{"formula": "Mg₂SSe", "sg": "#166", "xc": "DFT (PBE)", "remark": "doubtful: it includes the strain energy of another functional's geometry", "E_f [eV per atom]": -1.32}
{"formula": "In3Ga2As4Sb", "sg": "Imm2", "xc": "MACE-MPA-0 (machine-learned potential)", "E_f [eV per atom]": -0.23}